Computed values

formula & space group & functional & remark & highest zone-center phonon [cm-1] \\
\hline
O8 Pb1 Ti3 & Cmmm, no. 65 & MACE-MPA-0 (machine-learned potential) & without LO-TO splitting & 717 \\
ordered ZrS1.5Se0.5 & P3m1, no. 156 & PET-OMat-S+D3(BJ) (machine-learned potential) & without LO-TO splitting & 340 \\